Simulation summary

Compound	Space group	Case	Functional	Lattice mismatch strain with the SrTiO3(001) substrate at the best simple match [%]	ε_misfit on SrTiO3(001) (best match with symmetry retained) [%]	in-plane strain for the best simple symmetry-conserving match to (001)-oriented SrTiO3 [%]	Smallest commensurate supercell area on SrTiO3(001) with strain ≤ 2% [Å²]
La4YTi4N10	I4/mmm	substrate: SrTiO3(001)	r2SCAN meta-GGA	0.50	0.50	0.5	15